Computed values

At the TASK level, S_O near the a-HfO$_{2}$/monolayer MoS$_{2}$ interface (layer: amorphous HfO$_{2}$, distance from interface 2: 0.9 Å, bonded atoms: 3 Hf) (remark: one site in one model; a nearby site is lower; a lower state of another sort isn't counted; includes a wider rearrangement of the stack; the same calculation in HSE06 missed its lab check) shows a defect level (+2/0) above the valence band edge of monolayer MoS$_{2}$ of 1.45 eV.